cinnabar-type CdTe [P3_121, no. 152] by HSE06 -> lowest ω_opt(Γ) (< 0 if imaginary) 22.70 cm⁻¹
Ca3SeC3 [Cmmm, no. 65], uniaxial strain ε = +1.5% along [010] by HSE06 -> average volume per atom 21.3 Å3/atom